Pd5Al (P4/mmm) / r²SCAN / volume: 14.6 Å³ per atom
AgZn2AlSO3 (Cm) / GGA-PBEsol / hole mass (harmonic mean over directions): 2.427 m_e / shear modulus (Hill average): 28.18 GPa / Young's modulus (Hill average): 78.02 GPa / highest zone-centre vibration of the computed cell: 709.3 cm⁻¹ / energy of mixing from AgZn2AlS4 and AgZn2AlO4 in the I-42m structure: 28.02 meV/atom / Poisson's ratio (Hill average): 0.384